Calculated properties

SrAlNbO5 (C2/c)
functional: r2SCAN
remark: doubtful
CBM effective mass: 1.36 m₀

FrCuO (Cmcm)
functional: LDA
CBM effective mass: 1.17 m₀

LaTlI (P-3m1)
functional: rVV10
CBM effective mass: 0.72 m₀

MgCu2SiSe3Te (Cm)
functional: PBEsol
CBM effective mass: 0.11 m₀

Zr3Ti2S10 (C2/m), sheet, 2 layers
functional: r2SCAN+D3(BJ)
remark: doubtful
CBM effective mass: 0.75 m₀

NaAgC2 (P4/mmm)
functional: PBEsol+D3(BJ)
CBM effective mass: 0.37 m₀

Sn2PtS4Se2 (Cm), sheet, 1 layer
functional: rVV10
CBM effective mass: 0.84 m₀

Ti4Fe3RuAl8 (P-43m)
functional: PBEsol
CBM effective mass: 3.30 m₀

ordered In0.5Al0.5S (Ima2)
functional: LDA
remark: doubtful
CBM effective mass: 0.32 m₀

Fr2ScAgCl6 (Fm-3m)
functional: r2SCAN
remark: doubtful
CBM effective mass: 6.27 m₀

Cu2C2N2TeS (Pm)
functional: PBEsol
CBM effective mass: 0.57 m₀

K4Ag2SbBi (Amm2)
functional: BEEF-vdW
CBM effective mass: 0.19 m₀

MgHgZn6SeSTe6 (Cm)
functional: r2SCAN
CBM effective mass: 0.16 m₀

Ge5Si (C2/m)
functional: r2SCAN
CBM effective mass: 0.08 m₀

Ba2AuN (R-3m)
functional: WC
CBM effective mass: 0.21 m₀

Cs4BiSbO5 (Cm)
functional: LAK
remark: doubtful
CBM effective mass: 0.98 m₀

SnH2F2 (P21), 2D slab, 1 ML
functional: LDA
remark: doubtful
CBM effective mass: 0.90 m₀

Cu2MoSe4 (I-42m), 2D slab, 1 ML
functional: r2SCAN+rVV10
CBM effective mass: 1.10 m₀

LuSc2CuO6 (P-1)
functional: PBEsol
remark: doubtful
CBM effective mass: 1.63 m₀

HBiSe2O6 (Cc), 2D slab, 2 monolayers
functional: HSEsol+SOC
CBM effective mass: 1.54 m₀

HgZn2S2Se (P3m1)
functional: SCAN+rVV10
CBM effective mass: 0.10 m₀

B5P2AsBiSb (P1)
functional: PBEsol+D3(BJ)
CBM effective mass: 0.27 m₀

RbTlIn2I2Cl2 (P2/m)
functional: optB88-vdW
remark: doubtful
CBM effective mass: 0.45 m₀

In2AlGaSe6 (P1)
functional: LDA
CBM effective mass: 0.13 m₀